Computed values

compound, space group, system, method, remark, result
"OH/H-terminated Ge(100)-(2×1) (one of each per dimer, all OH on the same side of the dimer row)", -, "band of the wag of CH2 bonded to C and N (mixed with the umbrella of CH3 bonded to C; 3 modes per cell) at the reacting site after the step O-H* + Hf(NEtMe)4 → O-Hf(NEtMe)3* + HNEtMe, cell area 1.3 nm²", PBEsol, "not checked against measurements; the product may have lower forms; rough, from few k-points", "infrared intensity (per cell, summed over both in-plane directions) 5.5 km/mol"
bixbyite In2O3, Ia-3, "Fe on In's site, charge +1, spin 2, on the In site with 6 O at a mean 2.19 Å, about C2 symmetry, nucleus: O with 1 Fe at 1.87 Å and 3 In at 2.29 to 2.39 Å, 1.87 Å from the atom with the most spin, mean of 2 alike", r2SCAN on HSE06 geometries, in a test radical the isotropic part was over 25% off the all-electron value, isotropic ¹⁷O hyperfine coupling a -6.37 MHz; axial ¹⁷O hyperfine coupling b (A∥ = a + 2b) 3.94 MHz
"hydroxylated (101) surface of α-cristobalite SiO₂, 4.9 OH nm⁻², all single silanols", -, "reaction O-Zr(C5H5)(NMe2)2* → O-ZrH(C5H5)(NMe2)* + MeN=CH2 (β-hydride elimination; following O-H* + ZrCp(NMe2)3 → O-Zr(C5H5)(NMe2)2* + HNMe2; the grafted Zr is bonded to one O of the surface), 1.63 nm² surface cell", rev-vdW-DF2//r2SCAN+rVV10, not checked against measurements, "reaction energy (to the separated products) 2.29 eV; reaction energy (to the separated products, at the best site found) 2.17 eV; reaction energy (to the adsorbed products, before desorption) 1.60 eV; desorption energy of the gaseous product 0.68 eV"
"amorphous SiOC (9 at.% C, no H, modeled as Si₄₂C₁₀O₆₄)", -, "one N2 molecule, at the migration bottleneck of one glass model, inside a ring with 6 Si, 1 C and 5 O members, centred 1.73 Å from the nearest atom before gas insertion, tightest contact 2.29 Å from guest N to host O", transition-state theory on r2SCAN+rVV10, "not checked against measurements; the glass is a bond-switching model; for the intact gas, which may also react with the glass; uncertain by an order of magnitude or more; a real film may be far more permeable", "log10 of the permeability in mol/(m s Pa) (that cell's, dilute gas, 25 °C) -64.1; log10 of the permeability in mol/(m s Pa) (that cell's, dilute gas, 200 °C) -46.1; log10 of the permeability in mol/(m s Pa) (that cell's, dilute gas, 400 °C) -37.0; log10 of the permeability in mol/(m s Pa) (that cell's, dilute gas, 900 °C) -27.7"
hydrogenated amorphous SiC with 42 atomic percent hydrogen (simulated as Si₄₀C₄₄H₆₀), -, "one He atom, one amorphous cell, at the diffusion path's bottleneck, nearest atom 1.83 Å from its center in the gas-free matrix, minimum penetrant–matrix distance He–H 1.92 Å", rev-vdW-DF2 on r2SCAN+rVV10 geometries, not checked against measurements; the glass is a bond-switching model, "barrier to permeation (highest point of the easiest path through the glass, relative to the free gas) 0.35 eV; barrier to diffusion (highest point of the easiest path through the glass, relative to the lowest site) 0.36 eV"
clean NiAl(110) surface, -, "O atom (bonded to C; O-C 1.14 Å; one of 2 alike) of intact adsorbed Ni(CO)4, at a coverage of 1.08/nm²", r2SCAN ΔSCF on r2SCAN+rVV10 geometries, "its lab check passed, but had no case like this; partly dissociated, with a bond stretched by over 18%; at best metastable, as a reacted form is lower", "core-level O 1s binding energy (from the Fermi level, calibrated to one measured line) 533.10 eV"
MoOBr/Mo(111), -, -, detailed balance with unit sticking on r2SCAN+rVV10//rev-vdW-DF2, the same calculation in rev-vdW-DF2 missed its lab check on binding energies, log10 of the desorption rate constant in s⁻¹ (200 °C) -55.9; log10 of the desorption rate constant in s⁻¹ (300 °C) -42.9; log10 of the desorption rate constant in s⁻¹ (400 °C) -33.8
"1,3-CHD/Ir(211)", -, "1.09 nm² cell, chd: 1,3-cyclohexadiene", r2SCAN+rVV10//rev-vdW-DF2, "not checked against measurements; a forced packing, past saturation", mean adsorption energy per adsorbate (negative if bound) (3.7 per nm²) -2.28 eV
Si dangling bond with two Si and one O back bonds near the Si(001)/HfO₂ interface, -, "0.6 Å into the Si from interface 2, the lower (001) face of Si against HfO2, total charge 0, reaction: Si• + NH3 → Si-NH2 + H", LC-ωPBE, "one path at one site in one model; the bonds that change differ from those named; the released atom ends up bonded, not free; not checked against measurements", energy of the transition state relative to the neutral dangling bond alone and NH3 in the gas 0.69 eV; energy of the final state relative to the neutral dangling bond alone and NH3 in the gas 0.00 eV
NiSi, Pnma, off-center O on Ni's site, r2SCAN, -, relaxation volume (192-site supercell) 1.6 Å³; distance from the defect atom to the nearest Si atom 1.73 Å; displacement of the O defect atom from the center of its site 1.16 Å; Bader charge of the O defect atom -1.78 e
isolated system of one neutral manganese atom and one neutral palladium atom, -, "ΔE = E_pair − ΣE_atom, lowest electronic state identified", scalar-relativistic MP2, not checked against measurements, interaction energy (0.7 Å apart) 552.5 eV; interaction energy (0.8 Å apart) 316.3 eV; interaction energy (0.9 Å apart) 188.7 eV; interaction energy (1 Å apart) 114.9 eV; interaction energy (1.1 Å apart) 70.04 eV; interaction energy (1.2 Å apart) 42.56 eV
"C40 VSi₂(10-11)-Si surface, clean and flat", -, "slab cut with (Si) as the second layer, 0.60 Å beneath the top one, primitive surface mesh", r2SCAN, -, relaxation of the top interlayer spacing (negative if it contracts) 3.6 %
(110) SrTiO₃/CaHfO₃ perovskite SL, -, "1 and 1 cation planes in turn, stress-free, space group Ccc2", r2SCAN+rVV10, not checked against measurements, mean bond length of Ti 1.924 Å; shortest bond of Ti 1.798 Å; effective coordination number of Ti 5; largest displacement of Ti from its ideal site 0.23 Å; largest displacement of O from its ideal site 0.48 Å
anatase-type TiO₂ with Ti-site co-doping by 4 Sc and 4 Ta per 8 formula units, -, "most favorable arrangement found, no external stress", LDA, the same calculation in r2SCAN+rVV10 missed its lab check; these methods wrongly put other TiO2 phases below rutile, energy relative to the rutile phase 5.9 meV per formula unit
isolated system of one neutral iron atom and one neutral iridium atom, -, "ΔE = E_pair − ΣE_atom, lowest electronic state identified", scalar-relativistic LDA, not checked against measurements, interaction energy (0.7 Å apart) 712.8 eV; interaction energy (0.8 Å apart) 398.1 eV; interaction energy (0.9 Å apart) 228.9 eV
SiMe2(NMe2)2 adsorbed on bare rutile TiO2(110), -, "coverage 0.87 per nm², intact", HSE06-D3//r2SCAN+rVV10, not checked against measurements; depends on the slab's thickness, adsorption energy (negative if bound) -1.56 eV